## chalcopyrite CuAlSe2, Pt at the Cu position (Pt_{Cu}), substituted fraction x = 1/8
DFT-r2SCAN results
lattice parameter along the a axis: 5.605 angstrom
c: 11.08 angstrom
⟨d⟩ from the doped site to its 4 NNs: 2.501 angstrom
relative change in volume per atom: 0.755 %